reaction Al(EtCp)I* → Al(EtCp)* + I* on Al-terminated Ni2Al3(10-11)
functional: optB88-vdW//rev-vdW-DF2
remark: the same calculation in rev-vdW-DF2 missed its lab check
activation barrier relative to the adsorbed reactant: 0.07 eV

reaction Ru(hfac)2(CO)2* → Ru(CF3C(O)CC(CF3)O)(hfac)(CO)2* + H* on Ru(0001) precovered with 5.0 H per nm², 1.59 nm² cell, hfac: hexafluoroacetylacetonate
functional: r2SCAN+rVV10//rev-vdW-DF2
remark: the same calculation in rev-vdW-DF2 missed its lab check on clean surfaces' barriers; the search may have missed a lower arrangement of the layer
activation barrier relative to the adsorbed reactant: 0.92 eV
ΔETS relative to the clean surface (gas-phase reference for both): -0.06 eV

Ta(CH3O)4(ads) → Ta(CH3O)3(ads) + CH3O(ads) on Al3Ta(110) (Al termination, O precoverage 10.8 nm⁻²), lateral cell area: 1.4 nm²
functional: r2SCAN+rVV10//rev-vdW-DF2
remark: the same calculation in rev-vdW-DF2 missed its lab check on clean surfaces' barriers; the surface itself rearranges; the layer rearranges into a lower form than its reference; the layer has a lower arrangement that the search missed; the barrier may be too high, as the path starts above the reactants' lowest state; the saddle has no imaginary mode on a rigid slab; counts from the reactant's rearranged layer; the barrier may be too low, as DFT didn't follow the whole path
activation barrier relative to the adsorbed reactant: 1.61 eV

decomposition of adsorbed HCN to adsorbed CN and adsorbed H on silicon-terminated Mo3Si(110) with 17.7 preadsorbed silicon atoms per square nanometer, lateral cell area: 1.35 nm²
functional: r2SCAN+rVV10//rev-vdW-DF2
remark: the same calculation in rev-vdW-DF2 missed its lab check on clean surfaces' barriers; the surface itself rearranges; the search may have missed a lower arrangement of the layer; the saddle is mainly another motion than the bond's breaking
activation barrier relative to the adsorbed reactant: 1.44 eV
transition-state energy referenced to the vapor-phase reactant: -0.11 eV

fragmentation of surface-bound Mo(NH2)(PF3)2 into surface-bound Mo(PF3)2 and NH2 on the (001) face of beta-Mo2N terminated by molybdenum and nitrogen
functional: r2SCAN+rVV10//rev-vdW-DF2
remark: the same calculation in rev-vdW-DF2 missed its lab check
activation barrier relative to the adsorbed reactant: 0.92 eV

*CH2C(O)CHC(CH)O → *CH2C(O)CHC(C)O + *H over Rh(100)
functional: optB88-vdW//rev-vdW-DF2
remark: the same calculation in rev-vdW-DF2 missed its lab check
activation barrier relative to the adsorbed reactant: 0.71 eV

reaction HfCp2(NH)Cl* → HfCp2Cl* + NH* on Hf/N-terminated HfN(100)
functional: optB88-vdW//rev-vdW-DF2
remark: the same calculation in rev-vdW-DF2 missed its lab check; a lower path, on which other bonds change too, may exist; the barrier may be too low, as DFT didn't follow the whole path; the barrier may be far too high, as the path may not begin at the reactant's lowest pose
activation barrier relative to the adsorbed reactant: 2.01 eV

breakdown of CHCHCCHC already adsorbed on iridium (100) into CHCCHC* and CH*
functional: optB88-vdW//rev-vdW-DF2
remark: the same calculation in rev-vdW-DF2 missed its lab check
activation barrier relative to the adsorbed reactant: 1.30 eV

scission of surface-bound Co(CH2CHCH2)(CO)3 into surface-bound Co(CO)3 and CH2CHCH2 on the Co/Si termination of CoSi2(110)
functional: RPBE//rev-vdW-DF2
remark: an adsorbed state has a lower form, perhaps behind a barrier; the path may rise further; only an estimate, as no saddle converged; further bonds break past the saddle; the reactant is unbound in this method, so this means little
activation barrier relative to the adsorbed reactant: 0.00 eV

the reaction CCHCHCHCC* → CCHCHCHC* + C* on Pt(111)
functional: RPBE//rev-vdW-DF2
activation barrier relative to the adsorbed reactant: 1.28 eV

the reaction SiH3N(CH3)2* → SiH2N(CH3)2* + H* on Si-terminated C54-TiSi2(111) precovered with 1.7 C6H6 per nm², 1.82 nm² cell
functional: optB88-vdW//rev-vdW-DF2
remark: the same calculation in rev-vdW-DF2 missed its lab check on clean surfaces' barriers
activation barrier relative to the adsorbed reactant: 0.04 eV

bond-breaking step CH3OH* → CH2OH* + H* on chlorine-precovered molybdenum (321), 7.2 Cl nm⁻², lateral cell area: 1.11 nm²
functional: rev-vdW-DF2
remark: this method missed its lab check on clean surfaces' barriers
activation barrier relative to the adsorbed reactant: 1.31 eV
reverse activation energy relative to the separately adsorbed products: 1.25 eV
transition-state energy referenced to the vapor-phase reactant: 0.34 eV
ΔETS relative to the clean surface (gas-phase reference for both): 0.72 eV

the reaction HCl* → Cl* + H* on Al-terminated RuAl(100) precovered with 5.6 Cl per nm², 1.07 nm² cell
functional: optB88-vdW//rev-vdW-DF2
remark: the same calculation in rev-vdW-DF2 missed its lab check on clean surfaces' barriers; an adsorbed state may be short-lived; the search may have missed a lower arrangement of the layer
activation barrier relative to the adsorbed reactant: 0.41 eV

reaction cyclo[C(CH3)(NCH3)N(CH3)SiH]* → SiHC(CH3)(NCH3)2* on Ni/Si-terminated NiSi(010) (axes b < a < c)
functional: RPBE//rev-vdW-DF2
activation barrier relative to the adsorbed reactant: 0.32 eV

SiClN(CH3)2(ads) → N(CH3)2(ads) + SiCl(ads) on ScSi(010) (Sc/Si termination, cell axes c < a < b)
functional: optB88-vdW//rev-vdW-DF2
remark: the same calculation in rev-vdW-DF2 missed its lab check; further bonds break past the saddle
activation barrier relative to the adsorbed reactant: 0.60 eV

reaction SiCH3* → CH3* + Si* on Ni-terminated δ-Ni2Si(100) (axes b < a < c) precovered with 13.4 Si per nm², lateral cell area: 1.05 nm²
functional: RPBE//rev-vdW-DF2
remark: the surface itself rearranges
activation barrier relative to the adsorbed reactant: 1.50 eV
reverse activation energy relative to the separately adsorbed products: 1.99 eV
ΔETS relative to the clean surface (gas-phase reference for both): 1.11 eV

reaction Ni(tmeda)Cl2* → Ni(CH3N(CH3)CH2CHN(CH3)CH3)Cl2* + H* on Al/Ni-terminated NiAl(110) precovered with 3.0 CH3CH(CH2)CH3 per nm², 1.64 nm² cell, tmeda: tetramethylethylenediamine
functional: RPBE//rev-vdW-DF2
remark: the layer rearranges into a higher form than its reference, and a lower one may exist; may be bound too weakly, as this method favours another spin; the reactant is unbound in this method, so this means little
activation barrier relative to the adsorbed reactant: 3.67 eV

cleavage of bromine from surface-bound SiH2Br2, with SiH2Br and Br both staying adsorbed, on Mo5Si3(110) terminated by silicon
functional: rev-vdW-DF2
remark: this method missed its lab check; it probably has a faster way to split
activation barrier relative to the adsorbed reactant: 0.64 eV
transition-state energy referenced to the vapor-phase reactant: -0.83 eV

adsorbed AlH2Cl → adsorbed AlHCl + adsorbed H on θ-CuAl2(101) with Al/Cu termination
functional: RPBE//rev-vdW-DF2
activation barrier relative to the adsorbed reactant: 0.18 eV
transition-state energy referenced to the vapor-phase reactant: -0.86 eV

the reaction AlH3F* → AlH2F* + H* on Al-terminated D023-ZrAl3(110)
functional: rev-vdW-DF2
remark: this method missed its lab check; the saddle is mainly another motion than the bond's breaking
activation barrier relative to the adsorbed reactant: 0.09 eV

CH2CHCHCCH2* → CH2CCHCCH2* + H* step on the (001) face of Al/Cu-terminated η2-CuAl, indexed with b < c < a
functional: RPBE//rev-vdW-DF2
activation barrier relative to the adsorbed reactant: 1.55 eV
transition-state energy referenced to the vapor-phase reactant: 0.16 eV

reaction ZrI* → Zr* + I* on Si-terminated ZrSi2(021) (axes c < a < b)
functional: RPBE//rev-vdW-DF2
activation barrier relative to the adsorbed reactant: 1.35 eV

the reaction cyclo[CH2CH2CH2CH2CHCH]* → cyclo[CH2CH2CH2CHCHCH]* + H* on Si-terminated hexagonal MoSi2(10-11)
functional: optB88-vdW//rev-vdW-DF2
remark: the same calculation in rev-vdW-DF2 missed its lab check
activation barrier relative to the adsorbed reactant: 1.54 eV
transition-state energy referenced to the vapor-phase reactant: 0.15 eV